Calculated properties

Co4 Ir4 Nb1 Ti3 (space group Imm2) by DFT (PBEsol) => E$_f$ -0.57 eV atom⁻¹
As1 Ba8 P1 Rh2 (space group P$\bar{1}$) by r2SCAN meta-GGA => computed band gap 0.00 eV
Bi1 O2 Zr2 (space group I4/mmm), (101) facet, d$_{slab}$ = 7.1 Å by DFT (PBEsol) => surface energy per unit area 1.17 J/m2
Ba1 Ge1 Pt1 Sr1 (space group R3m), (11$\bar{2}$0) facet, d$_{slab}$ = 8.8 Å by DFT-LDA => DOS within ~0.2 eV of E$_F$ 0.911 states/eV per atom
lithium niobite (LiNbO$_2$), Ni atom occupying a Li lattice site (NiLi), 1 of 8 replaced by LAK => net spin magnetization integrated over the cell 1 Bohr magnetons, maximum spin magnetic moment on a single atom 1.197 Bohr magnetons
As2 Ga1 In3 Sb2 (space group Amm2), Al atom occupying an In lattice site (AlIn) (site 2 of 2), 1 of 12 replaced by WC (remark: doubtful: it includes the strain energy of another functional's geometry) => substitutional energy -0.35 eV
Al3 Ga4 P7 (space group Imm2), neutral vacancy on the P sublattice (VP) (site 1 of 4), 28-atom cell, μ$_i$ = μ$_i$(pure element) by DFT-LDA (remark: doubtful: it includes the strain energy of another functional's geometry) => defect formation enthalpy ΔH$_f$ 3.85 eV
Hf1 In2 Mg1 O6 (space group R3), neutral vacancy on the Mg sublattice (VMg), 40-atom cell, μ$_i$ = μ$_i$(pure element) by optB86b-vdW (remark: doubtful: it includes the strain energy of another functional's geometry) => defect formation enthalpy ΔH$_f$ 9.61 eV
S3 Sc1 U1 (space group Cmcm) by DFT-LDA => DOS within ~0.4 eV of E$_F$ 1.426 states/eV per atom, spin polarization near the Fermi level 79.56 %, maximum spin magnetic moment on a single atom 1.980 Bohr magnetons
Nb1 Ru6 Ta2 Ti3 (space group I4/mmm), neutral Ta on the Ti site (TaTi) (site 1 of 2), 24 atoms/cell by DFT (PBEsol) => DOS within ~0.4 eV of E$_F$ 1.151 states/eV per atom
O1 Sc2 (space group P$\bar{3}$m1), (11$\bar{2}$0) facet, d$_{slab}$ = 6.4 Å by DFT (PBEsol) => computed band gap 0.00 eV
Mo2 S3 Te1 (space group Pmc2$_1$), freestanding sheet, 3 monolayers by rVV10 (remark: doubtful) => work function Φ 5.98 eV
Pd3AuIn (space group Cmcm) by HSE06 hybrid DFT => DOS within ~0.2 eV of E$_F$ 0.305 states/eV per atom
Ir1 Ru3 (space group Imm2), (100) facet, d$_{slab}$ = 5.4 Å by DFT (PBEsol) => surface energy per unit area 3.81 J/m2
C1 Rh1 Ti2 (space group R$\bar{3}$m) by HSE06 hybrid DFT => computed band gap 0.00 eV
Ir1 Pt1 Si2 Zr2 (space group Pmn2$_1$), (100) facet, d$_{slab}$ = 7.8 Å by r2SCAN meta-GGA => average nearest-neighbor distance ⟨d$_{NN}$⟩ 2.495 Å, film thickness measured between the outermost atomic centers 6.305 Å, minimum nearest-neighbour distance 2.327 Å
vanadium aluminum carbide MAX phase (space group P6$_3$/mmc), Zr atom occupying a vanadium lattice site (Zr$_\text{V}$), 1 of 16 replaced by AM05 => DOS within ~0.4 eV of E$_F$ 0.546 states/eV per atom
YAu3Ga2 (space group C2/m), (001) surface, 12.7 Å film by DFT (PBEsol) => DOS within ~0.2 eV of E$_F$ 0.454 states/eV per atom
Ni1 Pt1 S4 (space group P2/m), freestanding sheet, thickness 1 layer by N12-SX => computed E$_g$ (direct) 1.557 eV
Bi2 Co2 Sc1 Ta1 (space group Pmn2$_1$) by MACE-MPA-0 (machine-learned potential) => average volume per atom 19.1 A^3/atom
Co1 F6 K1 Rb1 (space group F$\bar{4}$3m) by TASK => net magnetic moment μ 0.56 μB per atom
O5 Se1 U1 (space group P2$_1$/m), freestanding sheet, thickness 1 layer by rVV10 => CBM depth below vacuum 5.29 eV
Ir2 Pt1 Sc4 (space group R$\bar{3}$m), neutral vacancy on the Sc sublattice (VSc) (11-fold site), 28-atom cell, μ$_i$ = μ$_i$(pure element) by HSE06 hybrid DFT (remark: doubtful: it includes the strain energy of another functional's geometry) => defect formation enthalpy ΔH$_f$ 3.43 eV
S1 Se2 Sr3 (space group Immm), (010) facet, d$_{slab}$ = 6.1 Å by v2-sregTM => E$_{vac}$ − E$_{VBM}$ 4.68 eV
Br4 Cs1 Cu2 Li1 (space group I222) by HSE06 hybrid DFT => computed maximum gap around the Fermi energy 3.719 eV, computed E$_{gap}$ (HOMO-LUMO) 3.719 eV
Sr2PdCuAs2 (space group P-6m2) by r2SCAN-L => DOS within ~0.2 eV of E$_F$ 0.248 states/eV per atom
Ag2 Ba1 Te2 (space group Pnma) by r2SCAN+D3(BJ)+SOC => computed maximum gap around the Fermi energy 0.986 eV, computed E$_{gap}$ (HOMO-LUMO) 0.986 eV
Pt2 Se3 Te1 (space group P1), neutral vacancy on the Pt sublattice (VPt) (next to 4 Se and 2 Te), 36-atom cell, μ$_i$ = μ$_i$(pure element) by rVV10 => defect formation enthalpy ΔH$_f$ 2.02 eV
strontium orthostannate (Sr$_2$SnO$_4$) (space group Cmce), K atom occupying a Sr lattice site (KSr), 1 of 8 replaced by Hartree-Fock => net spin magnetization integrated over the cell 1 Bohr magnetons, maximum spin magnetic moment on a single atom 0.898 Bohr magnetons
Ge2 Y3 (space group P4/mbm), (100) facet, d$_{slab}$ = 7.5 Å by HSE06 hybrid DFT => work function Φ 2.98 eV
Ga1 Mg3 (space group R$\bar{3}$m) by r2SCAN meta-GGA => lattice constant a 6.100 Å, lattice parameter c 29.84 Å
Gd1 Pt2 Si2 (space group P4/nmm) by HSEsol => computed band gap 0.00 eV